Calculated properties

At the PBEsol level, SrAuGe3 (space group I4mm) shows a formation energy of -0.47 eV per atom.

At the LDA level, tetragonal In4Ga3AlAs8 (space group P-4m2) (remark: doubtful: it includes the strain energy of another functional's geometry) shows a formation energy of -0.26 eV per atom.

At the WC level, NaSnAs (space group P3m1) shows a formation energy of -0.32 eV per atom.

At the LDA level, cubic Rh7Ga (space group Fm-3m) (remark: doubtful: it includes the strain energy of another functional's geometry) shows a formation energy of -0.15 eV per atom.

At the RPA@r2SCAN level, tetragonal BaPbF4 (space group P4/mmm) (remark: doubtful: it includes the strain energy of another functional's geometry) shows a formation energy of -3.27 eV per atom.

At the SevenNet-0 (machine-learned potential) level, rhombohedral CaGeIn4Se8 (space group R3m) shows a formation energy of -0.63 eV per atom.

According to HSE06+D3(BJ), Pt3STe3Se2 (space group R3) has a formation energy of -0.48 eV per atom.

At the r2SCAN+D4 level, monoclinic CuAuC8N6 (space group Cm) (remark: doubtful: it includes the strain energy of another functional's geometry) shows a formation energy of 0.46 eV per atom.

According to PET-OMat-S (machine-learned potential), tetragonal LaRu2In2B (space group P4/mmm) has a formation energy of -0.34 eV per atom.

According to revTPSS, rhombohedral TiGe3C4 (space group R3m) (remark: doubtful: it includes the strain energy of another functional's geometry) has a formation energy of 0.21 eV per atom.

At the PET-OMAD-S (machine-learned potential) level, Cd3HgSeTe3 (space group Pmm2) shows a formation energy of -0.35 eV per atom.

At the r2SCAN+rVV10 level, LaPdGe2Sn (space group I4mm) shows a formation energy of -0.68 eV per atom.

According to HSE06, monoclinic Sr2CaWO6 (space group C2/m) has a formation energy of -2.83 eV per atom.

At the BEEF-vdW level, cubic Ca6SiGeO2 (space group Fm-3m) shows a formation energy of -1.55 eV per atom.

At the HSE06 level, tetragonal V2IrCu (space group P4/mmm) shows a formation energy of -0.16 eV per atom.

At the HSE06 level, orthorhombic Ti3VW2Rh3Ga3 (space group Imm2) (remark: not the ground state) shows a formation energy of -0.51 eV per atom.

At the optB88-vdW level, trigonal Pd2AgS3 (space group P-3m1) shows a formation energy of -0.36 eV per atom.

According to PBEsol, cubic BeHg3Te4 (space group P-43m) has a formation energy of -0.17 eV per atom.

According to RPA@r2SCAN, rhombohedral Bi2SSe2 (space group R-3m) has a formation energy of -0.44 eV per atom.

At the LDA level, Ca2SbH (space group P4/nmm) shows a formation energy of -1.02 eV per atom.

According to PBEsol, hexagonal Cd3AlB8 (space group P6/mmm) has a formation energy of 0.35 eV per atom.

According to r2SCAN, NbAl (space group Cmmm) has a formation energy of -0.36 eV per atom.

According to r2SCAN+D3(BJ)-ATM, YPt3B (space group P4mm) has a formation energy of -1.01 eV per atom.

According to PBEsol+D3(BJ), monoclinic InSbTe2Se (space group P2_1/m) (remark: doubtful: it includes the strain energy of another functional's geometry) has a formation energy of -0.03 eV per atom.

At the PBEsol level, trigonal YTlGeBr6 (space group P312) shows a formation energy of -1.36 eV per atom.

At the r2SCAN level, hexagonal Cu7Al (space group P-6m2) shows a formation energy of -0.10 eV per atom.

According to TM, W5GeSi4 (space group P4/mmm) (remark: doubtful: it includes the strain energy of another functional's geometry) has a formation energy of 0.05 eV per atom.

At the MS-PBEl level, hexagonal ZrNiAs (space group P6_3/mmc) shows a formation energy of -0.96 eV per atom.

According to PBEsol, tetragonal CaMgIn (space group P4/nmm) has a formation energy of -0.35 eV per atom.

According to vdW-DF3-opt1, trigonal Mg3Cd3Se5Te (space group P3m1) has a formation energy of -0.87 eV per atom.

According to revTPSS, zircon-type HfSiO4 has a formation energy of -3.23 eV per atom. Experiment gives it a formation enthalpy of -2050.6 kJ/mol (hafnon (zircon structure), 298 K, drop solution calorimetry).

According to HSE06, monoclinic NaPS (space group P2_1/m) (remark: doubtful: it includes the strain energy of another functional's geometry) has a formation energy of -0.64 eV per atom.